DFT results

fully strained Al₀.₂₅Ga₀.₇₅N on (0001) GaN, interstitial H (charge -1; 2.9 Å into the GaN from the interface at the Ga face (0001) of GaN; nearest its centre are H at 0.0 Å, Ga at 1.8 Å and Ga at 1.8 Å) in a stack; PBEsol on HSE06 geometries (remark: atoms' shifts narrowly missed their lab check; one small model of the interface; the alloy is an ordered stand-in); defect-induced initial-state Ga 2p binding-energy shift averaged over 3 atoms 1.8 Å from the defect center: -0.65 eV; defect-induced initial-state N 1s binding-energy shift averaged over 3 atoms 2.3 Å from the defect center: -0.49 eV; defect-induced initial-state N 1s binding-energy shift averaged over 3 atoms 2.4 Å from the defect center: -0.72 eV; defect-induced initial-state Ga 2p binding-energy shift averaged over 3 atoms 2.6 Å from the defect center: -0.32 eV; defect-induced initial-state Ga 2p binding-energy shift averaged over 4 atoms 3.8 Å from the defect center: -0.41 eV
Si₃N₄/GaN structure with polar interfaces, Si dangling bond (backed by three N) (charge 0; spin moment 1 μB; 1.0 Å into the amorphous Si3N4 from the interface at the N face (000-1) of GaN; nearest its centre are Si at 0.0 Å, N at 1.8 Å and N at 1.8 Å) in a stack; PBEsol on HSE06 geometries (remark: atoms' shifts narrowly missed their lab check; one small model of the interface); defect-induced initial-state Ga 2p binding-energy shift averaged over 2 atoms 3.1 Å from the defect center: -0.01 eV; initial-state contribution to the defect-induced Si 2p binding-energy shift of an atom 3.2 Å from the defect's center: -0.01 eV; initial-state contribution to the defect-induced Si 2p binding-energy shift of an atom 3.3 Å from the defect's center: -0.02 eV; initial-state contribution to the defect-induced N 1s binding-energy shift of an atom 3.5 Å from the defect's center: 0.02 eV; defect-induced initial-state N 1s binding-energy shift averaged over 2 atoms 3.6 Å from the defect center: 0.00 eV
SiO2 on the polar faces of Al0.25Ga0.75N, Ga dangling bond (backed by three N) (charge 0; spin moment 1 μB; 0.5 Å into the Al0.25Ga0.75N from the interface at the metal face (0001) of Al0.25Ga0.75N; nearest its centre are Ga at 0.0 Å, N at 2.0 Å and N at 2.0 Å) in a stack; PBEsol on HSE06 geometries (remark: atoms' shifts narrowly missed their lab check; one small model of the interface); initial-state ΔBE(Ga 2p) due to the defect (avg. of 2 atoms, lower ΔBE of 2 site types 3.3 Å from defect center): -0.02 eV; change in Ga 2p binding energy on introducing the defect (initial-state model, 3-atom average for the higher-valued of 2 kinds of site 3.3 Å from the defect centre): 0.03 eV; initial-state contribution to the defect-induced N 1s binding-energy shift of an atom 3.4 Å from the defect's center: 0.02 eV; initial-state contribution to the defect-induced O 1s binding-energy shift of an atom 3.4 Å from the defect's center: 0.04 eV; initial-state contribution to the defect-induced Si 2p binding-energy shift of an atom 3.4 Å from the defect's center: 0.06 eV
amorphous Al2O3 on amorphous In3GaZn2O8, O vacancy with added F (charge +1; 1.2 Å into the amorphous In3GaZn2O8 from the interface; nearest its centre are F at 0.0 Å, Ga at 1.9 Å and In at 2.2 Å) in a stack; PBEsol on HSE06 geometries (remark: atoms' shifts narrowly missed their lab check; one small model of the interface); initial-state contribution to the defect-induced Ga 2p binding-energy shift of an atom 1.9 Å from the defect's center: 0.66 eV; initial-state contribution to the defect-induced In 3d binding-energy shift of an atom 2.2 Å from the defect's center: 0.58 eV; initial-state ΔBE of O 1s induced by the defect, mean of 2 atoms at 2.8 Å from the defect's centre, the 3rd most positive of 3 sorts at that distance: 0.32 eV; mean defect-induced initial-state ΔEB(O 1s) over 2 atoms 2.8 Å from the defect's centre (2nd highest of 3 groups there): 0.52 eV; defect-induced ΔEB(O 1s) (initial state, one atom 2.8 Å from the defect center, highest of 3 distinct values there): 0.58 eV; initial-state contribution to the defect-induced In 3d binding-energy shift of an atom 2.9 Å from the defect's center: 0.46 eV